DFT results

La4SbBi3 (Pm-3m) by DFT (PBE) => formation enthalpy -1.1 eV per atom
Zn6S3SeTe2 (P3m1) by PW91 => formation enthalpy -0.6 eV per atom
ordered MgS0.6Se0.4 (R3m) by r2SCAN meta-GGA (remark: doubtful: it includes the strain energy of another functional's geometry) => formation enthalpy -1.6 eV per atom
TaMnAl10 (P312) by DFT-LDA => formation enthalpy -0.2 eV per atom
Cu2ZnTiS4 (I-42m) by PET-MAD-S 1.6 (machine-learned potential) => formation enthalpy -0.9 eV per atom
NaFeP2O7 (P2_1) by PBE+U => formation enthalpy -2.5 eV per atom
CuSn2ZnO4 (P4mm) by r2SCAN+rVV10 => formation enthalpy -1.2 eV per atom
FePt2Ni (Pmmm) by optB88-vdW => formation enthalpy -0.2 eV per atom
SnPS3 (P21/c) by r2SCAN meta-GGA (remark: doubtful: it includes the strain energy of another functional's geometry) => formation enthalpy -0.4 eV per atom
HfMoCN (P-6) by WC (remark: doubtful: it includes the strain energy of another functional's geometry) => formation enthalpy -0.7 eV per atom
Mg2SiO4 (magnesium orthosilicate) (P6_3mc) by DFT (PBE) => formation enthalpy -2.4 eV per atom; vs experiment: Mg2SiO4 (forsterite, Pnma): formation enthalpy -2176.9 kJ/mol, or -3.2232 eV/atom (298 K)
Hf2GeO6 (Immm) by DFT (PBEsol) => formation enthalpy -2.6 eV per atom
Li3Ag2 (P4/mmm) by DFT (PBEsol) => formation enthalpy -0.2 eV per atom
ordered Hf0.25Zr0.5Ti0.25S2 (Amm2) by DFT (PBE) (remark: doubtful: it includes the strain energy of another functional's geometry) => formation enthalpy -1.4 eV per atom
SnPb3SSe2Te (Pmm2) by r2SCAN+SOC (remark: doubtful: it includes the strain energy of another functional's geometry) => formation enthalpy -0.5 eV per atom
Ca2In3As3 (P4mm) by DFT-LDA (remark: doubtful: it includes the strain energy of another functional's geometry) => formation enthalpy -0.5 eV per atom